Computed values

DFT (r2SCAN) run on Au2In2Bi(100) surface (space group Cmc21), 6.4-Å-thick slab finished: mean distance to the nearest neighbour = 2.805 Å, distance between the film's outermost nuclei = 5.327 Å, shortest distance between two atoms = 2.705 Å
DFT (r2SCAN) run on ThOsSi3(100) surface (space group I4mm), 10.5-Å-thick slab finished: mean distance to the nearest neighbour = 2.501 Å, distance between the film's outermost nuclei = 8.630 Å, shortest distance between two atoms = 2.296 Å
DFT (r2SCAN) run on Co3Ni(100) surface (space group Pmmn), 11.9-Å-thick slab finished: mean distance to the nearest neighbour = 2.413 Å, distance between the film's outermost nuclei = 10.04 Å, shortest distance between two atoms = 2.379 Å
DFT (r2SCAN) run on WInO4(010) surface (space group P21/c), 7.2-Å-thick slab finished: mean distance to the nearest neighbour = 1.911 Å, distance between the film's outermost nuclei = 7.098 Å, shortest distance between two atoms = 1.773 Å